1. a single Pd adatom on bare RuO2(110), unreacted with the surface: RPBE (remark: the same calculation in r2SCAN+rVV10 missed its lab check; the slab's magnetism may be an artefact) adsorption energy relative to the isolated gas-phase atom (positive = exothermic) 1.62 eV
2. Al (aluminum) [Fm-3m], random substitution of aluminum by bromine, 5.8 for every 100 atomic sites of the perfect crystal: r2SCAN on PBEsol geometries (remark: the lattice partly rebuilt itself on relaxing; a cell changed shape, which a film might not allow) g(EF), electronic density of states per atom at the Fermi level 0.39 states/(eV atom)